Simulation summary

InTe (indium telluride) (P-6m2, No. 187), sheet, layer count 3
functional: DFT-LDA
E_vac − E_VBM: 5.0 eV

CdI2-type MgI2, sheet, layer count 2
functional: rVV10
E_vac − E_VBM: 6.5 eV

CdI2-type HfSe2, sheet, layer count 2
functional: HSE
E_vac − E_VBM: 6.0 eV

Pb2SeTe (R-3m), (11-20) surface, 8.9 Å film
functional: DFT-LDA
E_vac − E_VBM: 4.8 eV

In3P2Sb (Imm2), (010) surface, 19.4 Å film
functional: AM05
E_vac − E_VBM: 4.5 eV

monoclinic Ga2S3 (Cc), (010) surface, 9.6 Å film
functional: HSE06@PBE
E_vac − E_VBM: 6.9 eV

LaGaO3 (lanthanum gallium oxide), (100) film, ~8 Å thick, outermost O replaced by S
functional: PBEsol+D3(BJ)
E_vac − E_VBM: 6.4 eV

CdI2-type MgBr2 (P-3m1), sheet, 3 layers
functional: PBE+D3
E_vac − E_VBM: 7.2 eV

ordered Si1.5Ge0.5C(1 0 0) surface (Imm2, No. 44), 9.6 Å thick
functional: GGA-PBEsol
E_vac − E_VBM: 5.3 eV

SrF2 (strontium fluoride), (111) film, thickness ≈ 10 Å
functional: revPBE+D3(BJ)
E_vac − E_VBM: 7.6 eV

InAl2P2As(1 0 0) surface (Imm2, No. 44), 8.0 Å thick
functional: PBE+D3(BJ)
E_vac − E_VBM: 5.4 eV

BiSbSeTe2, sheet
functional: r²SCAN
E_vac − E_VBM: 5.4 eV